Simulation summary

Crystal  Symmetry  Case  Method  Result
B2 LuAu  -  biaxially strained by -2% in the (111) plane  r2SCAN meta-GGA  density of states within about 0.2 eV of the Fermi level 0.452 states/eV per atom; mean Fermi velocity 7.843 10⁵ m/s; energy relative to the unstrained cell 10.19 meV/atom; mean in-plane stress, positive in tension -3.494 GPa
LaYOsMg  F4̄3m, #216  -  r2SCAN meta-GGA  density of states within about 0.2 eV of the Fermi level 0.666 states/eV per atom; mean Fermi velocity 4.658 10⁵ m/s